Calculated properties

β-Si3N4(0001) with 6.0 OH and 6.0 NH per nm², band of the antisymmetric Si-N stretch of NH bonded to two Si (mixed with the Si-O stretch of OH bonded to Si; one mode per cell) at the reacting site before the step O-H* + HfCl4 → O-HfCl3* + HCl, 1.5 nm² cell
functional: HSE06-D3(BJ)
remark: such values missed their lab check in r2SCAN+rVV10
harm. freq.: 948 cm⁻¹

NbAl3 [I4/mmm], D022 structure, in tension along [111], other stresses relaxed
functional: r2SCAN meta-GGA
remark: past the first instability in r2SCAN
σ_true (tension, ε = 15%): 23.0 GPa
σ_true (tension, ε = 17.5%): 23.5 GPa
σ_true (tension, ε = 20%): 23.6 GPa
σ_true (tension, ε = 22.5%): 23.5 GPa
σ_true (tension, ε = 25%): 23.5 GPa
σ_true (tension, ε = 27.5%): 23.1 GPa

Zn_3 on TiN(111):F, with F in all sites of the next N layer, lowest flat-lying form
functional: r²SCAN+rVV10
remark: an idealized termination
minimum intra-cluster Zn-Zn bond length: 2.69 Å
min. distance to a surface fluorine atom: 3.24 Å
overall charge state of the cluster from Bader charge analysis: 0.10 e
cluster-projected net spin moment, Hirshfeld scheme: 0.0 μB
cluster–support adhesion energy, E_adh (gas-phase cluster fixed in the adsorbed geometry as reference, positive for binding): 0.40 eV

near-interface dangling-bond defect on a Si atom bonded to three O atoms, in SiO₂ on the polar (0001)/(000-1) surfaces of 4H-SiC, 4.6 Å into the amorphous SiO2 from interface 1, the Si face, (0001), of 4H-SiC against SiO2, total charge 0, reaction: Si• + H2S → Si-SH + H
functional: HISS
remark: one path at one site in one model; an end point may not be fully relaxed; the path dips below its start; not checked against measurements
IS energy referenced to the separated reactants, neutral dangling bond and gas-phase H₂S: 0.25 eV

hydrogen-free diamond(100) (2×1) symmetric-dimer surface, C atom (in C8H23HfN4; bonded to 2 H and N, and to C of the surface) of reacted Hf(NMe2)4 (split into C8H23HfN4 (on C) and H (on C)), coverage 0.99 per nm²
functional: r²SCAN+rVV10
remark: other products may be lower
shortest C-H bond distance: 1.09 Å
longest C–H bond length: 1.10 Å
internuclear distance of the carbon-nitrogen bond: 1.52 Å
adsorbate–surface C–C bond length: 1.53 Å
z − z(top heavy atom of the adsorbate-free surface): 1.5 Å

fluorine-passivated wurtzite ZnO(101̄0) with 11.9 fluorine atoms per nm², ligand transfer F* + SiH2Cl2 → Cl* + SiH2FCl, which hands Cl to a top Zn atom (originally bonded to 4 F and 1 O), 1.34 nm² cell
functional: r²SCAN+rVV10
remark: not checked against measurements; the surface is metastable, as it has a lower form
adsorption energy of the unreacted molecule (negative = exothermic): -0.55 eV
ΔE (separated reactants → separated products): -0.99 eV
final-state energy before desorption, relative to the separated reactants: -1.63 eV
desorption energy of the gaseous reaction product: 0.63 eV

H₂O₂ adsorbed on the Ir(111) surface with 1.9 preadsorbed EtCp ligands per nm², 1.61 nm² cell
functional: RPBE//rev-vdW-DF2
remark: the same calculation in rev-vdW-DF2 missed its lab check on clean surfaces; the clean surface's cell may differ in width; it binds differently on the clean surface
adsorption energy penalty vs. the clean surface (positive = weaker binding): 0.25 eV

zinc-blende Si₀.₅Ge₀.₅ [F4̄3m, #216], zinc incorporated on the silicon sublattice (Zn_{Si}), an ordered alloy, charge -1, spin 1/2, about Cs symmetry, nucleus: Ge with 4 Si at 2.40 to 2.41 Å, 3.89 Å from the atom with the most spin
functional: HSE06 hybrid DFT
remark: probably depends on the cell's size; the isotropic part lacks core polarization
a_iso(⁷³Ge): -3.71 MHz
b(⁷³Ge) (hyperfine tensor with A∥ = a + 2b): -2.00 MHz

a-InGaZnO (In:Ga:Zn = 5:1:6), metal with a share of the trapped electrons at interstitial H (charge -1; with two electrons trapped on metals)
functional: r2SCAN meta-GGA
remark: such values missed their lab check, which had only other elements; a learned potential made the glass; most sites may ionize in a larger cell; some sites aren't minima in HSE06; most sites include a lasting rearrangement of the glass; most sites are probably less stable than at charge +1
mean magnitude of the ¹¹⁵In quadrupolar coupling constant C_Q over 34 sites where that atom is In: 290 MHz
magnitude of the ¹¹⁵In NQCC C_Q, lowest of 34 In-occupied sites: 73 MHz
¹¹⁵In quadrupole coupling e²qQ/h (C_Q), largest magnitude among 34 sites occupied by In: 528 MHz
spread (1 s.d.) in the absolute value of the nuclear quadrupole coupling constant C_Q of ¹¹⁵In among 34 sites where the atom is indium: 87 MHz
mean abs(C_Q) of ¹¹⁵In bonded to 3 O (13 sites): 301 MHz
mean abs(C_Q) of ¹¹⁵In bonded to 4 O (15 sites): 287 MHz

attack of H₃PO₄ on SiF₃-OTi(OH)₃ (a cluster representing titanium silicate) that breaks the Si–O bond in water, 3 further explicit waters, etchant at 1 mol/L, associative path
functional: LC-ωPBE-D3(BJ)/SMD//B3LYP-D4
remark: this method missed its lab check; the vibrations don't confirm a saddle; includes the metal's uptake of water; the metal may hold too few waters; forms with a further bridge, which can be much lower, were left out
ΔG(TS3, Si–O cleavage) vs. separated reactants at 25 °C: 40.8 kJ mol⁻¹

Ge [Fd3̄m, #227], aluminum replacing germanium at the Shockley partial of 90° character, Burgers vector 1/6⟨112⟩, line along ⟨110⟩, glide plane (111), core structure: glide set, with the single-period reconstruction, one defect per 16.1 Å of line
functional: HSE06 on r²SCAN geometries
remark: not checked against measurements; an electronic state is unsure
lowest-formation-energy charge state in the dislocation core, EF at midgap: -1 e
most stable charge state in the bulk with the Fermi level at mid-gap: -1 e

LaF₃(0001), ligand transfer F* + Al(NMe2)3 → NMe2* + AlF(NMe2)2, which hands NMe2 to a top La atom (originally bonded to 9 F), 1.33 nm² cell
functional: HSE06-D3(BJ)//r²SCAN+rVV10
remark: not checked against measurements
adsorption energy of the unreacted molecule (negative = exothermic): -2.28 eV
ΔE (separated reactants → separated products): 0.59 eV
final-state energy before desorption, relative to the separated reactants: -0.45 eV
desorption energy of the gaseous reaction product: 1.04 eV

hydroxylated α-Al2O3(0001), with 15.3 bridging OH per nm², band of the Al-O stretch of OH bonded to two Al and Hf (one mode per cell) at the reacting site after the step O-H* + HfI4 → O-HfI3* + HI, 1.4 nm² cell
functional: r²SCAN+rVV10
remark: not checked against measurements; the product may have lower forms; less sure, as it couples to atoms that were held
out-of-plane IR intensity per cell: 35 km/mol

nitrogen substituting for oxygen near the interface of amorphous HfO₂ on amorphous InGa₃Zn₂O₈, 0.1 Å into the amorphous InGa3Zn2O8 from interface 1, at a site bonded to 2 Hf + 1 In
functional: HSE06 hybrid DFT
remark: one site in one model
net spin moment of the cell at charge +5: 0.00 μB
shortest bond length of the N atom, to O, charge state +5: 1.207 Å
IAO atomic charge of N for the defect in charge state +5: 0.34 e

SiH₂Cl₂* on Si-terminated tetragonal WSi₂(112) with F* preadsorbed at 14.5 nm⁻², 1.24 nm² cell
functional: optB88-vdW//rev-vdW-DF2
remark: the same calculation in rev-vdW-DF2 missed its lab check on clean surfaces; the surface itself rearranges; the layer rearranges into a lower form than its reference; the layer has a lower arrangement that the search missed; may include a further rebuilding of the surface
adsorption energy E_ads (negative = bound): -0.47 eV
adsorption energy penalty vs. the clean surface (positive = weaker binding): -0.02 eV

monoclinic O₂Zr [P2₁/c, #14], selenium incorporated on the oxygen sublattice (Se_{O}), charge -1, spin 1/2, on the O site with 3 Zr at a mean 2.09 Å, about C1 symmetry, nucleus: Zr with 6 O at 2.14 to 2.27 Å and 1 Se at 2.49 Å, with the most spin
functional: r²SCAN on HSE06 geometries
spin density integrated over the atom's Voronoi cell: 0.338 electrons

wurtzite AlN [P63mc], interstitial Al, net spin 1 μB at charge 0 and 0 μB at charge -1, in a metastable form at charge 0
functional: HSE06 hybrid DFT
mass-weighted lattice relaxation ΔQ between the 0 and -1 charge states: 4.10 amu^½ Å
ΔR_max between charge states 0 and -1: 0.43 Å

a-InGaZnO (In:Ga:Zn = 3:1:1), O atom (bonded to 3 In and 1 Zn; 3.15 Å from the defect) at an O vacancy holding one H (charge -1; as H on metal; the missing O was bonded to 3 In and 1 Zn; nearest metals In at 2.0 Å, Zn at 2.2 Å, In at 2.3 Å, In at 2.3 Å and Ga at 3.0 Å)
functional: r2SCAN meta-GGA
remark: such values missed their lab check; a learned potential made the glass; it may ionize in a larger cell; metals trap two of the electrons, and in HSE06 such forms are almost never as stable as charge +1; includes a lasting rearrangement of the glass
¹⁷O quadrupolar coupling constant C_Q: 2.38 MHz
EFG asymmetry parameter η: 0.62

amorphous Ga-Zn oxide (Ga:Zn = 1:1), Ga atom (neighbours O at 1.83, 1.85, 1.86 and 1.88 Å; nearest metal Ga at 3.02 Å; 4.72 Å from the defect) at an O vacancy holding one H (charge 0; as H on metal; the missing O was bonded to 2 Ga and 2 Zn; nearest metals Zn at 1.8 Å, Ga at 2.1 Å, Zn at 2.6 Å, Ga at 2.8 Å and Zn at 3.1 Å)
functional: r2SCAN meta-GGA
remark: a learned potential made the glass; it may ionize in a larger cell; this form is never the stable one in HSE06
integrated s spin density within the atom's PAW sphere: 0.006 electrons
p-orbital spin population in the atom's PAW sphere: 0.000 electrons
local d spin magnetization in the PAW sphere: 0.001 electrons

gaseous InH3(AsH3), name: (arsine)trihydridoindium
functional: ωB97M-V//ωB97X-D3(BJ)
proportion of As 4p character in the extra electron's orbital at the rearranged anion geometry: 61 %
proportion of H 1s character in the extra electron's orbital at the rearranged anion geometry: 18 %
proportion of In 5p character in the extra electron's orbital at the rearranged anion geometry: 15 %
excess-electron orbital RMS radius, rearranged anion: 2.4 Å

a-InGaZnO (In:Ga:Zn = 1:3:2), O atom (neighbours Zn at 1.87 Å (which has 4 O), Zn at 1.97 Å (4 O), In at 2.03 Å (5 O); 3.18 Å from the defect) at an O vacancy (charge +2; the missing O was bonded to 2 In and 2 Zn; nearest metals In at 2.0 Å, In at 2.2 Å, Zn at 2.7 Å, Zn at 3.2 Å and Zn at 3.7 Å)
functional: LAK with a full core hole on r²SCAN geometries
remark: such values missed their lab check; a learned potential made the glass
O K-edge onset energy relative to that of the same atom in the defect-free cell: -0.19 eV
shift of the intensity-weighted mean energy of the O K-edge absorption vs. the same atom with the defect absent: 0.34 eV

diamond cubic Si [Fd3̄m, #227], selenium–chlorine complex (Se_{Si}–Clᵢ), charge 0, spin 1/2, about Cs symmetry, nucleus: Si with 3 Si at 2.34 to 2.35 Å and 1 Se at 2.41 Å, 4.15 Å from the atom with the most spin
functional: r²SCAN on HSE06 geometries
remark: probably depends on the cell's size; sensitive to the k-mesh; the isotropic part lacks core polarization
isotropic HFCC of ²⁹Si: -10.6 MHz
²⁹Si anisotropic hyperfine parameter b (with A∥ = a + 2b): -6.22 MHz

F-modified Mo(110) (4.8 F nm⁻² added to the bare surface), recoil ejection of MoF2 from the surface, kick along the outward normal to the group MoF2 as a whole with ligands that it shared with its neighbours, which has 10 Mo-Mo and 4 F-Mo bonds to the surface and whose Mo lies 1.37 Å below the highest atom, 0.84 nm² cell at 0 K, one trajectory after a recoil of 10.04 eV
functional: r²SCAN molecular dynamics
attractive force drawing MoF₂ back to the surface after 161.02 fs: 0.72 eV/Å
attractive force drawing MoF₂ back to the surface after 203.51 fs: 0.34 eV/Å

Al₃Ru₂ [I4/mmm, #139], diffusion of interstitial sulfur
functional: r2SCAN meta-GGA
remark: not checked against measurements
activation energy for migration in the (001) plane neglecting zero-point energy: 2.35 eV
ZPE-corrected diffusion barrier in the (001) plane: 2.34 eV